DFT results

When the V_{Si}–Bi_{Si} complex in Si (charge 0, spin 1/2, about Cs symmetry, nucleus: Si with 4 Si at 2.36 Å, 3.83 Å from the atom with the most spin, mean of 2 alike) is calculated with DFT-HSE06 (remark: the ground state is unsure; may be spin-contaminated; the isotropic part lacks core polarization), the isotropic ²⁹Si hyperfine parameter A_iso is -24.0 MHz and the ²⁹Si dipolar hyperfine coupling T (A∥ = a_iso + 2T) is -4.42 MHz.

When the V_{C}–P_{Si} complex in zinc-blende SiC (3C polytype, charge +2, spin 1/2, about C3v symmetry, nucleus: Si with 4 C at 1.88 to 1.91 Å, 6.27 Å from the atom with the most spin, mean of 3 alike) is calculated with DD-PBE0 on HSE06 geometries (remark: the isotropic part lacks core polarization), the isotropic ²⁹Si hyperfine parameter A_iso is -3.40 MHz and the ²⁹Si dipolar hyperfine coupling T (A∥ = a_iso + 2T) is -0.76 MHz.